First-principles data

r2SCAN meta-GGA gives MgVFe<sub>4</sub> (space group F-43m) a states at the Fermi level of 0.32 per eV per atom.
r2SCAN meta-GGA predicts that Pt<sub>8</sub>ZnAl<sub>2</sub> (space group C2/m) has a formation energy of -0.58 eV per atom.
r2SCAN meta-GGA gives YRh<sub>2</sub>Al<sub>2</sub> (space group P4/nmm) a mean Bader basin volume (Y) of 15.5 Å³, a mean Bader basin volume (Rh) of 28.7 Å³ and a mean Bader basin volume (Al) of 7.8 Å³.
r2SCAN shifted to the HSE06 gap gives Sn(SO3)2 (space group P21/c) a refractive index at 589 nm (along c) of 1.71, a refractive index at 589 nm (along b) of 1.79 and a refractive index at 589 nm (perpendicular to the bc plane) of 1.82.